Simulation summary

Crystal, Symmetry, Case, Theory, Remark, net magnetization [μB/atom]
tetragonal Rb2NiBr5, I4mm, -, HISS, -, 0.12
orthorhombic LiFeO2, Cmcm, -, r2SCAN, -, 1.25
cubic MnCu2Ga(110), Fm-3m, 8.3 Å thick film, BEEF-vdW, -, 0.96
EuC2, I4/mmm, "(100) surface, 5.7 Å film", HSE06, -, 2.32
rhombohedral NdOF, R-3m, "(0001) surface, 19.5 Å film", r2SCAN, -, 1.00
KFeMo2O8, P-3m1, -, LDA+U, -, 0.42
rhombohedral Ca3Zn5Ru2O12, R32, -, optB88-vdW, -, 0.18
orthorhombic Rh2Ni3, Immm, -, r2SCAN, -, 0.91
trigonal InMnVF6(11-20), P312, 5.5 Å thick film, PBEsol, -, 0.78
monoclinic VTeI, P21/m, "ultrathin sheet, 2 monolayers", MVS, -, 0.67
Co2PtAl3, -, "film, in (110) orientation,, roughly 8 angstroms thick, using the ordered phase's crystallographic axes, outermost aluminum atoms replaced by ruthenium", PBEsol, -, 0.71
tetragonal NdIrP, I41md, -, PBEsol, -, 1.05
monoclinic LiAg3Ru2O6(010), C2/m, 13.3 Å thick film, PBEsol, doubtful: the cell isn't fully relaxed, 0.13
trigonal RuAgCu2(11-20), P3m1, 5.3 Å thick film, BEEF-vdW, -, 0.00
Mn2SSe2, R-3m, "sheet, 2 layers", r2SCAN+rVV10, -, 1.60
monoclinic FeIr2Ni8, C2/m, -, HISS, -, 1.13